Simulation summary

compound & functional & remark & result \\
\hline
single W adatom on 1.5% biaxially tensile-strained Al(111) & transition-state theory on PBEsol & not checked against measurements; the prefactor is assumed, and may be tenfold off & rate per path of the adatom exchange mechanism with a surface-layer atom at 25 °C 4.8e+10 s⁻¹; rate per path of the adatom exchange mechanism with a surface-layer atom at 100 °C 1.6e+11 s⁻¹ \\
single Ru adatom on 1 ML pseudomorphic Zn/Cu(100) & transition-state theory on PBEsol with r2SCAN+rVV10's prefactor & not checked against measurements; the adatom is metastable, as it's lower once it enters or rearranges the surface; the adatom is partly embedded, or the surface buckles under it; probably depends on the cell's size; functionals disagree on its spin; the added element's arrangement is assumed; the prefactor is assumed, and may be tenfold off & rate per path of the adatom exchange mechanism with a surface-layer atom at 25 °C 16000 s⁻¹; rate per path of the adatom exchange mechanism with a surface-layer atom at 100 °C 750000 s⁻¹; rate per path of the adatom exchange mechanism with a surface-layer atom at 250 °C 6.2e+07 s⁻¹; rate per path of the adatom exchange mechanism with a surface-layer atom at 400 °C 7.1e+08 s⁻¹ \\
lone Ru adatom on a single pseudomorphic Ru layer supported on Pt(111) & transition-state theory on PBEsol & not checked against measurements; a lower route may have been missed; the added element's arrangement is assumed; the prefactor is assumed, and may be tenfold off & rate per path of the adatom exchange mechanism with a surface-layer atom at 25 °C 7.8e-11 s⁻¹; rate per path of the adatom exchange mechanism with a surface-layer atom at 100 °C 2.8e-06 s⁻¹; rate per path of the adatom exchange mechanism with a surface-layer atom at 250 °C 0.42 s⁻¹; rate per path of the adatom exchange mechanism with a surface-layer atom at 400 °C 310 s⁻¹ \\